We ran r²SCAN on orthorhombic Y$_{2}$Co$_{2}$In (space group Immm) and found that its unscreened plasma energy of free electrons is 3.32 eV, its least unscreened plasma energy over polarisations is 3.07 eV, its lowest plasmon is 13.20 eV, its plasmonic quality −ε1/ε2 at 633 nm is 0.10, its sunlight absorbed by an opaque piece is 43 % and its daylight through a 10 nm film is 26 %.
We ran r²SCAN on orthorhombic Ag$_{5}$SbS$_{4}$Cl$_{2}$ (space group Amm2) and found that its electron mass (along b) is 0.22 m_e, its electron mass (along a) is 0.31 m_e and its electron mass (along c) is 0.32 m_e.